Simulation summary

Q: What does rev-vdW-DF2 give for the reaction CH3OH* → CH2OH* + H* on Rh(111) precovered with 7.0 Cl per nm² (1.01 nm² cell) (remark: this method missed its lab check on clean surfaces' barriers)?
A: The activation barrier from the adsorbed reactant is 0.96 eV, the reverse activation barrier from the separately adsorbed products is 0.49 eV, the energy of the transition state relative to the gas-phase reactant is 0.49 eV and the energy of the transition state less that on the clean surface, both relative to the gas is 0.47 eV.

Q: What does optB88-vdW//rev-vdW-DF2 give for the reaction cyclo[CH(SiI3)CHCHCHCH]* → cyclo[CH(SiI2)CHCHCHCH]* + I* on Si-terminated PtSi(011) (axes b < a < c) (remark: the same calculation in rev-vdW-DF2 missed its lab check)?
A: The activation barrier from the adsorbed reactant is 0.61 eV and the energy of the transition state relative to the gas-phase reactant is -1.82 eV.

Q: What does RPBE//rev-vdW-DF2 give for C2H5* → C2H4* + H* on C49 TiSi2(021) (Si-terminated, a < c < b setting)?
A: The activation barrier from the adsorbed reactant is 1.77 eV.

Task: estimate the RPBE//rev-vdW-DF2 result for CH3O* → CH3* + O* on Ir(211).
Answer: activation barrier from the adsorbed reactant 1.49 eV